r2SCAN meta-GGA gives As on O's site in bixbyite In2O3 (space group Ia-3) (net spin 1 μB at charge +4 and 0 μB at charge +3) (remark: it has rearranged away from the named sites; one charge is never the lowest (negative U); such barriers missed their lab check, and real ones can be far lower) a Marcus capture barrier (electron capture at charge +4) of 0.00 eV.

HSE06 on r2SCAN geometries gives an O atom (bonded to 3 Ga; 3.57 Å from the defect) at an O vacancy (charge +2; the missing O was bonded to 3 Ga; nearest metals Ga at 1.9 Å, Ga at 2.2 Å, Ga at 2.9 Å, Ga at 3.0 Å and Ga at 3.2 Å) in amorphous Ga₂O₃ (a-Ga₂O₃) (remark: such values missed their lab check; a learned potential made the glass; includes a lasting rearrangement of the glass) a quadrupole coupling C_Q of ¹⁷O of -4.16 MHz.